Computed values

crystal & space group & case & theory & result \\
\hline
V$_2$GaB & P6$_3$/mmc & - & DFT-PBEsol & bulk elastic modulus 171 GPa \\
Ni2Pd2Au3In2 & P-1 & P-1 order with 57% unlike pairs & vdW-DF & density of states N(E) averaged over approximately E$_F$ ± 0.4 eV 0.519 states/eV per atom \\
Nb$_5$S$_2$ & I4/mmm & - & rVV10 & wavenumber of the lowest-lying optical phonon at the Brillouin zone centre (negative if imaginary) 55.44 cm⁻¹ \\
TiNbRh2Cu & Ama2 & - & DFT (r2SCAN) & density ρ 8.753 g/cm³; mean nearest-neighbor separation 2.560 Å; unit-cell edge length a 5.961 Å; b-axis length 10.22 Å; cell length c 10.22 Å; average distance from the Rh site to the atoms in its nearest-neighbour shell 2.710 Å \\